Computed values

- Mo3N2 (Fddd, no. 70): r2SCAN+rVV10 formation energy -0.44 eV per atom
- K2PdF5 (P4/mmm): r2SCAN+rVV10 volume 17.1 Å³ per atom
- Mg2MnIr5B2 (P4/mbm, no. 127), v_{Mn}[0] defect: r2SCAN meta-GGA change of the net moment by a vacancy 3.77 μB
- In24CrSi23O72 (C2, no. 5): r2SCAN meta-GGA (remark: the magnetic order is undecided) largest atomic moment 1.63 μB, magnetisation 0.01 T
- Zr5Sn4 (P6_3/mcm, no. 193): r2SCAN meta-GGA shear modulus 69 GPa, Young's modulus 171 GPa
- AgSbTe (Pnma), neutral Te vacancy: r2SCAN+rVV10 change of the net moment by a vacancy 0.00 μB
- La4Pd3SnSb8 (P-42m, no. 111), no spin: r2SCAN+rVV10 volume 25.9 Å³ per atom
- gamma-ZrH (P42/mmc), (101) surface: r2SCAN meta-GGA surface energy 1.63 J/m²
- Ti2InC (P63/mmc): r2SCAN+rVV10 magnetic moment 0.00 μB per atom
- Al4SnO7 (Pmn2_1, no. 31), (210) face: r2SCAN meta-GGA surface energy 1.05 J/m²
- Fe7Ni2 (P-3m1, no. 164), (10-10) face: r2SCAN meta-GGA surface energy 2.55 J/m²
- Zn2Ge3O8 (P4332): derived from HSE06, and from the study of self-trapping (r2SCAN, with the carrier's self-interaction removed), with any spin-orbit correction computed band gap, with any spin-orbit shift, less the depth of the self-trapped hole's level 2.76 eV
- CuSn2Sb3 (Cm, no. 8): r2SCAN+rVV10 magnetic moment 0.00 μB per atom
- Cu24Al7Si (Imm2, no. 44): r2SCAN meta-GGA bulk modulus 154 GPa
- YSc2O4 (Cmcm, no. 63), (131) face: r2SCAN+rVV10 surface energy 1.49 J/m²
- MgZr2S4 (Cmmm, no. 65): r2SCAN meta-GGA formation energy -1.70 eV per atom
- Sr3Ni2Cu4P6 (Immm, no. 71): r2SCAN+rVV10 magnetic moment 0.00 μB per atom
- HgZr(AsO4)2 (C2/m, no. 12): r2SCAN+rVV10 shear modulus 30 GPa, Young's modulus 74 GPa
- Ta3Te2 (P-3m1, no. 164): r2SCAN+D4 density 11.47 g/cm³, states at Fermi level 0.537 per eV per atom
- YbAgGe (P-62m, no. 189): r2SCAN meta-GGA formation energy -0.57 eV per atom
- AlTi2O5 (Cmcm): HSE06 hybrid DFT computed least direct gap 0.54 eV
- YCo2Si2 (I4/mmm, no. 139), (105) face, no spin: r2SCAN meta-GGA work function 3.88 eV
- Ti2Ta2C3 (C2/m, no. 12), (001) face: r2SCAN meta-GGA adsorption energy of H by r2SCAN -1.32 eV, adsorption energy of Cl by r2SCAN -3.22 eV, adsorption energy of H less that of Cl by r2SCAN 1.90 eV
- ZnGa2S4 (P-42m): HSE06 hybrid DFT computed band gap 3.24 eV
- AgBC4N4 (P-43m, no. 215): HSE06 hybrid DFT computed band gap 6.12 eV
- La2MgHfO6 (R-3, no. 148): HSE06 hybrid DFT computed least direct gap 6.37 eV, density 7.34 g/cm³, energy above competing phases 36 meV/atom
- Ga2Se3 (R-3m, no. 166), (11-26) face: r2SCAN+D4 (remark: perhaps lowered by a distortion) surface energy 0.20 J/m²
- Ge6SiO8 (F-43m, no. 216): r2SCAN meta-GGA volume 16.1 Å³ per atom
- HfMoSb4 (Cm): r2SCAN+rVV10 density 9.24 g/cm³, energy above competing phases -5 meV/atom, cohesive energy 4.24 eV/atom, states at Fermi level 0.08 per eV per atom
- Mg3Te2Se (Cc, no. 9): an optimally tuned hybrid with spin-orbit coupling computed band gap 3.87 eV
- LaCu3Al2 (Cmmm): r2SCAN, from the Fermi surface mean plasma frequency 4.96 eV
- Zr2CSe MAX phase (P63/mmc), (0001) surface: RPA, on RPBE's structures adsorption energy of CO in the RPA -2.31 eV